First-principles data

crystal, space group, case, theory, remark, result
MnOsSi4, P4/mmm, -, DFT (PBEsol), without LO-TO splitting, ω_max(Γ) 553 cm-1
D022 TaNi3, I4/mmm, -, BEEF-vdW, -, N(E) within ~0.2 eV of EF 0.388 states/eV per atom; average band velocity magnitude at EF 4.302 10⁵ m/s
AlGa2N5Sb2, R3m, -, PET-OMat-S (machine-learned potential), -, V/N 15 Å³/atom
Ba3Mg2CdO6, C2, -, optPBE-vdW, -, effective mass of electrons 0.46 m_0
CaMg2Pt3, P4/mmm, on the lattice of CaMg2Au3, HSE12, -, calculated energy band gap 0.0 eV
LiSbSr, P4/nmm, -, DFT (r2SCAN), doubtful, effective mass of electrons 0.21 m_0
Au2CoInPd, P3m1, -, DFT (PBEsol), not the ground state, lowest zone-centre optic mode frequency (negative when imaginary) 76.46 cm-1
ordered Sn0.375Ge0.625, P-4m2, "+1.5% (110) biaxial strain, out-of-plane dimension fixed", PET-MAD-S 1.6 (machine-learned potential), -, lowest zone-centre optic mode frequency (negative when imaginary) 50.43 cm-1
LiNPb, P63mc, -, r²SCANh, -, calculated energy band gap 1.8 eV
SrCd2Ag3, P6/mmm, -, DFT (r2SCAN), -, mass density 7.705 g/cm³; mean nearest-neighbour distance 2.949 Å; length of lattice vector a 5.852 Å; lattice constant c 4.622 Å; average of the 6 shortest interatomic distances from the Cd site 2.863 Å
Al2ZnZr, P4/mmm, -, HISS, -, N(E) within ~0.2 eV of EF 0.195 states/eV per atom
In6LuScO2, Fm-3m, -, rev-vdW-DF2, -, calculated energy band gap 0.0 eV